Computed values

the aqueous conversion of [Ce(C6H4O2)2(H2O)4]⁻ (distorted dodecahedral, doublet, ligand bound by 4 phenolic O) to [Ce(C6H4O2)2(H2O)2]⁻ (pentagonal pyramidal, doublet, ligand bound by 4 phenolic O) (balanced by liquid water; ligand, in any protonation state: catecholate) was studied in ωB97M-V/SMD//B3LYP-D4 with no outer waters (remark: not checked against measurements), where its ΔG⦵ at 25 °C equals -0.6 kJ mol⁻¹. Within LC-ωPBE-D3(BJ)/SMD//B3LYP-D4 with no outer waters, the aqueous conversion of [Co(C3H4N2)2(H2O)4]³⁺ (octahedral, singlet, ligand bound by 2 ring N, protonated at ring N ×2) to [Co(C3H4N2)2(H2O)4]³⁺ (octahedral, quintet, ligand bound by 2 ring N, protonated at ring N ×2) (ligand, in any protonation state: imidazole) (remark: not checked against measurements) is found to have a ΔG⦵ at 25 °C of 54.6 kJ mol⁻¹. the aqueous conversion of [Te(HO2)(OH)3] (seesaw, singlet, ligand bound by 1 O, protonated at O) to [TeO(HO2)(OH)] (trigonal pyramidal, singlet, ligand bound by 1 O, protonated at O) (balanced by liquid water; ligand, in any protonation state: peroxide) was studied in r²SCAN-D4/SMD//B3LYP-D4 with no outer waters (remark: not checked against measurements), where its ΔG⦵ at 25 °C equals 4.7 kJ mol⁻¹. the aqueous conversion of [Co(H3SiO4)(OH)(H2O)4]⁺ (octahedral, singlet, ligand bound by 1 O, protonated at O ×3) to [Co(H3SiO4)(OH)(H2O)3]⁺ (trigonal bipyramidal, quintet, ligand bound by 1 O, protonated at O ×3) (balanced by liquid water; ligand, in any protonation state: silicate) was studied in r²SCAN-D4/SMD//B3LYP-D4 with no outer waters (remark: not checked against measurements), where its ΔG⦵ at 25 °C equals 6.1 kJ mol⁻¹. the aqueous conversion of [Ge(C6H5O3)(OH)4]⁻ (octahedral, singlet, ligand bound by 1 carbonyl O and 1 phenolic O) to [Ge(C6H5O3)(OH)4]⁻ (trigonal bipyramidal, singlet, ligand bound by 1 phenolic O) (ligand, in any protonation state: maltolate) was studied in ωB97M-V/SMD//B3LYP-D4 with 12 explicit outer waters and a learned potential's vibrations (remark: not checked against measurements; unsure by about 10 kJ/mol), where its ΔG⦵ at 25 °C equals 23.0 kJ mol⁻¹. the aqueous conversion of [V(C6H5O7)(H2O)3] (octahedral, triplet, ligand bound by 1 alcohol O and 2 carboxyl O, protonated at carboxyl O) to [V(C6H5O7)(H2O)4] (capped trigonal prismatic, triplet, ligand bound by 1 alcohol O and 2 carboxyl O, protonated at carboxyl O) (balanced by liquid water; ligand, in any protonation state: citrate) was studied in r²SCAN-D4/SMD//B3LYP-D4 with no outer waters (remark: not checked against measurements), where its ΔG⦵ at 25 °C equals 28.8 kJ mol⁻¹. the aqueous conversion of [Zr(C2O4)2(OH)(H2O)3]⁻ (dodecahedral, singlet, ligand bound by 4 carboxyl O) to [Zr(C2O4)2(OH)(H2O)2]⁻ (pentagonal bipyramidal, singlet, ligand bound by 4 carboxyl O) (balanced by liquid water; ligand, in any protonation state: oxalate) was studied in ωB97M-V/SMD//B3LYP-D4 with no outer waters (remark: not checked against measurements), where its ΔG⦵ at 25 °C equals -13.2 kJ mol⁻¹. Within ωB97M-V/SMD//B3LYP-D4 with no outer waters, the aqueous conversion of [Zr(C3H4O3)(H2O)6]²⁺ (square antiprismatic, singlet, ligand bound by 1 alcohol O and 1 carboxyl O) to [Zr(C3H5O3)(OH)(H2O)4]²⁺ (pentagonal bipyramidal, singlet, ligand bound by 1 alcohol OH and 1 carboxyl O, protonated at coordinated alcohol O) (balanced by liquid water; ligand, in any protonation state: L-lactate) (remark: not checked against measurements) is found to have a ΔG⦵ at 25 °C of -1.4 kJ mol⁻¹. the aqueous conversion of [Sn(NO3)2(H2O)2] (roughly pentagonal pyramidal, singlet, ligand bound by 4 O) to [Sn(NO3)2(H2O)3] (square pyramidal, singlet, ligand bound by 2 O) (balanced by liquid water; ligand, in any protonation state: nitrate) was studied in ωB97M-V/SMD//B3LYP-D4 with no outer waters (remark: not checked against measurements), where its ΔG⦵ at 25 °C equals 11.2 kJ mol⁻¹. Within r²SCAN-D4/SMD//B3LYP-D4 with no outer waters, the aqueous conversion of [Y(C2H4O7P2)(H2O)4]⁻ (capped trigonal prismatic, singlet, ligand bound by 3 phosphoryl O, protonated at alcohol O) to [Y(C2H5O7P2)(OH)(H2O)6]⁻ (dodecahedral, singlet, ligand bound by 1 phosphoryl O, protonated at alcohol O and phosphoryl O) (balanced by liquid water; ligand, in any protonation state: 1-hydroxyethane-1,1-diphosphonate) (remark: not checked against measurements) is found to have a ΔG⦵ at 25 °C of 31.0 kJ mol⁻¹. Within PBE0-D3(BJ)/SMD//B3LYP-D4 with no outer waters, the aqueous conversion of [Ti(C7H5O3)(OH)(H2O)3]²⁺ (distorted octahedral, singlet, ligand bound by 1 carboxyl O and 1 phenolic O, protonated at carboxyl O) to [TiO(C7H6O3)(H2O)4]²⁺ (octahedral, singlet, ligand bound by 1 carboxyl O, protonated at carboxyl O and phenolic O) (balanced by liquid water; ligand, in any protonation state: salicylate) (remark: not checked against measurements) is found to have a ΔG⦵ at 25 °C of 27.2 kJ mol⁻¹. the aqueous conversion of [Sn(C6H6O7)(H2O)] (distorted seesaw, singlet, ligand bound by 1 alcohol OH and 2 carboxyl O, protonated at carboxyl O and coordinated alcohol O) to [Sn(C6H6O7)(H2O)] (seesaw, singlet, ligand bound by 1 alcohol O and 2 carboxyl O, protonated at carboxyl O ×2) (ligand, in any protonation state: citrate) was studied in ωB97M-V/SMD//B3LYP-D4 with no outer waters (remark: not checked against measurements), where its ΔG⦵ at 25 °C equals 0.0 kJ mol⁻¹. the aqueous conversion of [Fe(C5H7O2)(OH)(H2O)2] (distorted trigonal bipyramidal, quintet, ligand bound by 2 carbonyl O) to [Fe(C5H7O2)(OH)(H2O)] (tetrahedral, quintet, ligand bound by 2 carbonyl O) (balanced by liquid water; ligand, in any protonation state: acetylacetonate) was studied in PBE0-D3(BJ)/SMD//B3LYP-D4 with no outer waters (remark: not checked against measurements), where its ΔG⦵ at 25 °C equals -3.1 kJ mol⁻¹. the aqueous conversion of [TiF4(OH)(H2O)]²⁻ (octahedral, doublet) to [TiF4(OH)]²⁻ (trigonal bipyramidal, doublet) (water in the balanced reaction taken as liquid) was studied in r²SCAN-D4/SMD//B3LYP-D4 with no outer waters (remark: not checked against measurements), where its ΔG⦵ at 25 °C equals -0.6 kJ mol⁻¹. Within PBE0-D3(BJ)/SMD//B3LYP-D4 with no outer waters, the aqueous conversion of [Bi(C2H4NO2)2(H2O)3]⁺ (roughly pentagonal bipyramidal, singlet, ligand bound by 2 amine N and 2 carboxyl O) to [Bi(C2H4NO2)(C2H5NO2)(OH)(H2O)3]⁺ (pentagonal bipyramidal, singlet, ligand bound by 1 amine N and 2 carboxyl O, protonated at amine N) (balanced by liquid water; ligand, in any protonation state: glycinate) (remark: not checked against measurements) is found to have a ΔG⦵ at 25 °C of 13.3 kJ mol⁻¹. the aqueous conversion of [Fe(C7H5O2)(H2O)5]²⁺ (octahedral, sextet, ligand bound by 1 carboxyl O) to [Fe(C7H6O2)(OH)(H2O)4]²⁺ (octahedral, sextet, ligand bound by 1 carboxyl O, protonated at carboxyl O) (balanced by liquid water; ligand, in any protonation state: benzoate) was studied in ωB97M-V/SMD//B3LYP-D4 with 12 explicit outer waters and a learned potential's vibrations (remark: not checked against measurements; unsure by about 10 kJ/mol), where its ΔG⦵ at 25 °C equals 26.0 kJ mol⁻¹. the aqueous conversion of [Cu(C2H3O3)(H2O)] (distorted T-shaped, singlet, ligand bound by 1 alcohol OH and 1 carboxyl O, protonated at coordinated alcohol O) to [Cu(C2H3O3)(H2O)2] (T-shaped, singlet, ligand bound by 1 carboxyl O, protonated at alcohol O) (balanced by liquid water; ligand, in any protonation state: glycolate) was studied in PBE0-D3(BJ)/SMD//B3LYP-D4 with no outer waters (remark: not checked against measurements), where its ΔG⦵ at 25 °C equals -1.2 kJ mol⁻¹. Within PBE0-D3(BJ)/SMD//B3LYP-D4 with no outer waters, the aqueous conversion of [NbO(C2H3O2)(C2H4O2)(OH)2(H2O)] (distorted octahedral, singlet, ligand bound by 2 carboxyl O, protonated at carboxyl O) to [Nb(C2H3O2)2(OH)3] (pentagonal bipyramidal, singlet, ligand bound by 4 carboxyl O) (balanced by liquid water; ligand, in any protonation state: acetate) (remark: not checked against measurements) is found to have a ΔG⦵ at 25 °C of 5.1 kJ mol⁻¹.